Simulation summary

crystal; case; functional; remark; (+1/-1) charge transition level above the VBM of amorphous Al2O3 [eV]
oxygen-vacancy–fluorine complex near the interface of an amorphous Al2O3 film on amorphous SiO2; 5.2 Å into the amorphous Al2O3 from interface 1; DFT (r2SCAN); "one site in one model; the glass itself may hold the carrier; includes a wider rearrangement of the stack; the same calculation in HSE06 missed its lab check"; 4.27